Crystal; Symmetry; Case; Theory; Remark; Result; experiment
orthorhombic Hf2Pt3; Cmcm; -; r2SCAN+rVV10; -; "ratio of the two largest principal plasma energies (smaller/larger) 0.97; flat-surface solar absorptance 51 %; luminous transmittance in daylight (10 nm film) 40 %; localised surface plasmon Q factor (−ε1/ε2) for 633 nm light 0.00; optical reflectance for 633 nm light 35 %; polarization contrast in reflectance at 633 nm 7 points"; -
TlMo6O17; P-3m1; -; DFT (r2SCAN); -; "minimum plasma frequency over polarization directions 0.02 eV; ratio of the two largest principal plasma energies (smaller/larger) 1; flat-surface solar absorptance 65 %; luminous transmittance in daylight (200 nm film) 54 %; localised surface plasmon Q factor (−ε1/ε2) for 555 nm light 0.00; optical reflectance for 555 nm light 2 %"; -
purple gold (AuAl2); -; (100) slab; DFT (r2SCAN); -; surface energy γ 1.58 J/m²; -
A7 P; R-3m; -; DFT (r2SCAN); -; phonon-limited resistivity at 300 K along the most conductive direction (r2SCAN, with any spin-orbit correction) 37.14 μΩ cm; -
monoclinic KTaO(P2O7); P2_1/c; -; DFT (r2SCAN); -; magnetic moment 0.00 μB/atom; -
tetragonal CaIr2Ga2; P4/nmm; -; DFT (r2SCAN); -; "mass density 10.31 g/cc; energy relative to the most stable decomposition products -31 meV/atom; cohesion energy 5.06 eV/atom; Fermi-level density of states 0.32 per eV per atom"; -
monoclinic SrLaMgNbO6; Pc; (111) slab; DFT (r2SCAN); -; surface energy γ 1.32 J/m²; -
hexagonal Lu3Mn3Ga2Si; P-62m; -; DFT (r2SCAN); -; bulk elastic modulus 82 GPa; -
L-Mg2NF; -; (001) slab; DFT (r2SCAN); -; ionization potential 4.24 eV; -
tetragonal NaInTe2; I4/mcm; -; hybrid DFT (HSE06); without LO-TO splitting; ω_max(Γ) 193 cm^-1; -
TaSbO5; C2/c; (10-2) surface; r2SCAN+rVV10; -; surface energy γ 1.21 J/m²; -
orthorhombic Sr3Ag4Sb4; Immm; -; DFT (r2SCAN); -; heat of formation -0.70 eV/atom; -
YNiIn; P-62m; -; DFT (r2SCAN); -; average volume per atom 20.0 Å³ per atom; -
tetragonal Sr4Ti3O10; I4/mmm; temperature: 300, mass of: Sr, mass: 40.1; Boltzmann equation in r2SCAN, with Sr's mass set to 40.1; -; "wave-like tunneling fraction of the lattice thermal conductivity at 300 K from the Boltzmann transport equation in r2SCAN with the mass of one element altered 27.33 %; Γ_4ph/Γ_total of heat-carrying phonons at 300 K (r2SCAN, BTE, mass of one element changed) 20.5 %; mean free path Λ50 at which the normalized cumulative κ_lat reaches 0.5 (r²SCAN BTE, one element's mass modified, T = 300 K) 2.3 nm; κL along a at 300 K (BTE, r2SCAN, one element's mass modified) 5.03 W/(m K); b-axis lattice thermal conductivity at 300 K (BTE, r2SCAN) with the atomic mass of one element changed 5.03 W/(m K); κL along c at 300 K (r2SCAN BTE, mass of one atomic species changed) 2.62 W/(m K)"; -
trigonal Sr3Si6O9N4; P3; -; DFT (r2SCAN); -; "shear modulus 59 GPa; Young's modulus 145 GPa"; -
o-HfO2; Pca2_1; -; DFT (r2SCAN); -; bulk elastic modulus 222 GPa; HfO2 (PbCl2 type, Pnma): bulk modulus 340 GPa